Computed values

BaPbHfZrO6 (No. 216) / r2SCAN (remark: doubtful) / hole mass (harmonic mean over directions): 1.614 m_e
MgCd3Zn2Te2Se4 (Cm) / PBEsol / hole mass (harmonic mean over directions): 0.248 m_e / energy of mixing from MgCd3Zn2Se6 and MgCd3Zn2Te6 in the Cm structure: 12.85 meV/atom
Rb4KF5 (No. 139) / r2SCAN (remark: doubtful) / hole mass (harmonic mean over directions): 2.950 m_e
MnPdO4 (No. 12) / rVV10 (remark: not the ground state; doubtful) / hole mass (harmonic mean over directions): 3.211 m_e
BeZnSn2As4 (No. 82) / LDA (remark: doubtful: the gap is so narrow that the bands may be inverted) / hole mass (harmonic mean over directions): 0.058 m_e
Ga2Al5N7 (C2/m) / PBEsol (remark: doubtful) / hole mass (harmonic mean over directions): 0.776 m_e
TiSnS4 (Imma) / r2SCAN (remark: doubtful) / hole mass (harmonic mean over directions): 0.310 m_e
MgCdO2 (No. 59) / MS0 / hole mass (harmonic mean over directions): 1.259 m_e
RbGa2F7 (No. 65) / rSCAN (remark: doubtful) / hole mass (harmonic mean over directions): 3.870 m_e
KNaRu2O6 (No. 15) / HISS (remark: not the ground state; doubtful) / hole mass (harmonic mean over directions): 3.987 m_e
Y6TaNbO14 (No. 5) / SCAN / hole mass (harmonic mean over directions): 1.855 m_e
ZrSnSSe3 (No. 6) / rev-vdW-DF2 / hole mass (harmonic mean over directions): 0.418 m_e
LaCrCl3F3 (Fmm2) / PBEsol+U (remark: doubtful) / hole mass (harmonic mean over directions): 1.606 m_e
Cs2TlH3F6 (No. 12) / HSE06 (remark: doubtful) / hole mass (harmonic mean over directions): 3.913 m_e
CdMn2Br6 (No. 162), nanosheet, 1 ML / HISS (remark: doubtful) / hole mass (harmonic mean over directions): 0.787 m_e
Ta2VO6 (C2/m) / PBEsol (remark: doubtful: the gap is so narrow that the bands may be inverted) / hole mass (harmonic mean over directions): 4.956 m_e